| Formula | Space group | Method | Remark | Formation energy from the elements [eV per atom] |
|---|---|---|---|---|
| Rb3K3Ag2O2 | P-4m2 | GGA-PBE | - | -0.57 |
| ordered Si0.5Ge0.5 | C2/m | r2SCAN meta-GGA | - | 0.01 |
| In2SeS | P-6m2 | DFT-LDA | - | -0.54 |
| V2PAsS6 | Cm | PBE+D3(BJ) | - | -0.57 |
| ordered In0.75Ga0.25Se | Cm | RPBE | doubtful: it includes the strain energy of another functional's geometry | -0.48 |
| CdSnS2 | P4mm | r2SCAN meta-GGA | doubtful: it includes the strain energy of another functional's geometry | -0.34 |
| SnZnTeSe | R3m | GGA-PBEsol | doubtful: it includes the strain energy of another functional's geometry | -0.37 |
| ordered Ge0.5Si0.5O2 | P2 | GGA-PBEsol | - | -2.25 |